- diamond cubic Si (Fd-3m), interstitial Cu, charge 0, spin 1/2, about Td symmetry, nucleus: Si with 4 Si at 2.36 to 2.39 Å and 1 Cu at 2.42 Å, 2.42 Å from the atom with the most spin, mean of 4 alike: r2SCAN on HSE06 geometries (remark: probably depends on the cell's size; the isotropic part lacks core polarization) ²⁹Si isotropic hyperfine coupling constant -27.6 MHz, anisotropic ²⁹Si hyperfine constant b (A∥ = a + 2b) 0.47 MHz
- GaN, Zn dopant on a Ga site neighboring a Ca dopant on a Ga site (Zn_Ga–Ca_Ga), charge -1, spin 1/2, about Cs symmetry, nucleus: Ga with 4 N at 1.94 to 1.95 Å, 3.35 Å from the atom with the most spin: HSE06 hybrid DFT (remark: the isotropic part lacks core polarization) ⁶⁹Ga A-tensor eigenvalue of least magnitude -7.06 MHz, gallium-69 hyperfine parameter along the principal axis of second-strongest coupling -8.31 MHz, ⁶⁹Ga principal hyperfine coupling constant (largest in magnitude) -8.75 MHz
- the reaction Rh(CH3C(O)CHC(CH2)O)(CO)2* → Rh(CO)2* + CH3C(O)CHC(CH2)O* on Rh(111): harmonic transition-state theory on r2SCAN+rVV10//rev-vdW-DF2 (remark: the same calculation in rev-vdW-DF2 missed its lab check on barriers; a ligand is bound by another atom than usual; DFT didn't follow the whole path; the slab's lower magnetic state isn't used) 300 °C reverse rate constant per site at unit coverages, log10(k/s⁻¹) 6.6
- GaAs, H interstitial neighboring a B dopant on a Ga site (H_i–B_Ga), charge 0, spin 1/2, about C3v symmetry, nucleus: Ga with 4 As at 2.45 to 2.46 Å, 10.49 Å from the atom with the most spin, mean of 3 alike: HSE06 hybrid DFT (remark: the isotropic part lacks core polarization) ⁶⁹Ga A-tensor eigenvalue of least magnitude 5.63 MHz, gallium-69 hyperfine parameter along the principal axis of second-strongest coupling 5.88 MHz, ⁶⁹Ga principal hyperfine coupling constant (largest in magnitude) 6.19 MHz
- lone Pb adatom on an octahedrally coordinated (1T) ZrS2 monolayer: DFT (PBEsol) (remark: the same calculation in r2SCAN+rVV10 missed its lab check on barriers) lowest hopping diffusion barrier 0.418 eV
- an O vacancy with added N near the interface of monoclinic HfO2(001) on amorphous SiO2, 1.5 Å into the monoclinic HfO2 from interface 1: HISS (remark: one site in one model; a metastable level in HSE06; the defect moves or rebonds away from this site; includes a wider rearrangement of the stack; the same calculation in HSE06 missed its lab check) Fermi level above the monoclinic HfO2 VBM at which charge states +4 and +3 have equal formation energy 0.75 eV
- Ca-Ti co-doped wurtzite Al0.67Sc0.33N with 8.33% Ca and 8.33% Ti on the cation sites, unstressed single-domain crystal, disorder represented by a single Al24Sc16Ti4Ca4N48 quasirandom cell: r2SCAN+rVV10 (remark: this method missed its lab check; functionals disagree widely) d33,f of a substrate-clamped film along the c axis 18.23 pm/V
- amorphous In-Ga-Zn oxide (In:Ga:Zn = 10:1:1), Zn atom (bonded to 5 O at 2.00 to 2.07 Å), defect-free, quenched sample 5: r2SCAN meta-GGA (remark: such values missed their lab check; a learned potential made the glass) nuclear quadrupole coupling constant C_Q of ⁶⁷Zn 14.2 MHz, η (EFG) 0.25